Formula & Space group & Theory & Result \\
\hline
CoGaZn$_2$ & Pmmn, orthorhombic & DFT-r2SCAN & resistivity times mean free path along worst axis 20.7 ×10⁻¹⁶ Ω m² \\
Co$_7$Ni$_2$Zr$_3$ & R$\bar{3}$m, rhombohedral & DFT-r2SCAN & resistivity times mean free path along worst axis 22.7 ×10⁻¹⁶ Ω m²; spin polarisation of current 33 % \\